* cubic Zn3PbSe4 (Pm-3m): DFT-PBEsol heat of formation -0.3 eV/atom
* monoclinic Ni4Au3In3 (P2/m): DFT-HSE06 heat of formation -0.1 eV/atom
* Mn2Pt10AsP (I4/mmm): BEEF-vdW (remark: doubtful: it includes the strain energy of another functional's geometry) heat of formation -0.3 eV/atom
* trigonal Ta3Nb4N7 (P3m1): DFT-PBEsol heat of formation -1.3 eV/atom
* IrRu3Cu2 (P-3m1): MACE-MPA-0 (machine-learned potential) heat of formation 0.1 eV/atom
* orthorhombic Zr2V2Cu3AgGa8 (Fmm2): r2SCAN+D3(BJ)-ATM (remark: doubtful: it includes the strain energy of another functional's geometry) heat of formation -0.2 eV/atom
* hexagonal Zr6MnSnPb (P-6): PET-OMat-S (machine-learned potential) heat of formation -0.3 eV/atom
* trigonal BeCdZnTe3 (P3m1): WC (remark: doubtful: it includes the strain energy of another functional's geometry) heat of formation -0.3 eV/atom
* ScPtAl (Pnma): SevenNet-l3i5 (machine-learned potential) heat of formation -1.2 eV/atom
* tetragonal WAl (P4/nmm): r2SCAN+SOC heat of formation -0.1 eV/atom
* orthorhombic SnGe2Se2Te (Cmc21): DFT-r2SCAN heat of formation -0.2 eV/atom
* rhombohedral Rb5CuSb2 (R-3m): DFT-r2SCAN heat of formation -0.5 eV/atom
* monoclinic ordered Ga0.25In0.75Sb0.25P0.5As0.25 (Cm): MACE-MPA-0+D3(BJ) (machine-learned potential) heat of formation -0.1 eV/atom
* tetragonal Y3Ag2In (P4/mmm): DFT-PBEsol heat of formation -0.4 eV/atom
* In9GaSn2 (Pmmm): DFT-PBEsol heat of formation 0.0 eV/atom
* BaSrTl2I6 (R3): DFT (LDA) heat of formation -1.5 eV/atom
* monoclinic Sc4AsTe4 (C2/m): PET-OMat-S (machine-learned potential) heat of formation -1.3 eV/atom
* Sc4SbBi3 (P2/c): DFT (LDA) (remark: doubtful: it includes the strain energy of another functional's geometry) heat of formation -0.8 eV/atom
* monoclinic CaPb2SnTeS3 (Pm): DFT-HSE06 heat of formation -0.9 eV/atom
* Au8Ge (I4/mmm): r2SCAN+SOC (remark: doubtful: it includes the strain energy of another functional's geometry) heat of formation 0.1 eV/atom
* orthorhombic CoNiSi (Pnma): vdW-DF-C09 heat of formation -0.6 eV/atom
* tetragonal La3Co2Si2N3 (I4/mmm): optPBE-vdW (remark: doubtful: it includes the strain energy of another functional's geometry) heat of formation -1.2 eV/atom
* orthorhombic Sr2SiO4 (strontium orthosilicate) (Fddd): DFT-PBEsol heat of formation -3.1 eV/atom [lab value: Sr2SiO4 (phase not stated): formation enthalpy = -2305 kJ/mol, or -3.413 eV/atom]
* tetragonal ordered Sc0.625In0.375N (P4mm): DFT-HSE06 heat of formation -1.2 eV/atom